- β-Si3N4(0001) with 6.0 OH and 6.0 NH per nm², carrying the product of O-H* + MoO2Br2 → O-MoO2Br* + HBr, reaction MoO2Br* + H2 → MoHO2* + HBr, 1.50 nm² cell, gas at 10 Pa: transition-state theory on r2SCAN+rVV10 (remark: not checked against measurements; the reference surface relaxed to a lower form; the slab has a lower form) lg(r_net / s⁻¹) per site, competing pathways excluded, T = 150 °C -13.7, lg(r_net / s⁻¹) per site, competing pathways excluded, T = 250 °C -10.7, lg(r_net / s⁻¹) per site, competing pathways excluded, T = 350 °C -8.6, lg(r_net / s⁻¹) per site, competing pathways excluded, T = 450 °C -7.1